At the DFT-PBEsol level, a B dopant on a Si site (B_Si) in silica (SiO2) [P6_322] (1 in 12) shows a net spin magnetic moment per cell of 1.002 μ_B.